Computed values

compound & symmetry & case & functional & remark & result \\
\hline
α-Al2O3 & R-3c & La on Al's site next to a vacancy of O, net spin 1 μB at charge -1 and 0 μB at charge -2 & HSE06 hybrid DFT & the spin is unsure; such values missed their lab check & emission linewidth at 0 K for hole capture by the -2 charge state 0.66 eV \\
GaN & - & substitutional Si on the Ga site next to a vacancy on the Ga sublattice, total magnetization (μB): 2 for q = 0, 1 for q = -1 & DD-r2SCAN & the spin is unsure; such values missed their lab check & PL band width W(0 K) for electron capture by the 0 state 0.40 eV; emission linewidth at 0 K for hole capture by the -1 charge state 0.35 eV \\